Formula & Symmetry & Theory & Superconducting critical temperature T_c at μ* = 0.10 [K] & Superconducting critical temperature T_c at μ* = 0.16 [K] \\
\hline
bcc V & - & r2SCAN & 28 & 22 \\
Au3TiTe4 & P-43m & r2SCAN & 2.6 & 1.5 \\
Li2MgIn & Fm-3m & r2SCAN & 0.43 & 0.00 \\
Ti2SnC MAX phase & P63/mmc & r2SCAN & 0.00 & 0.00 \\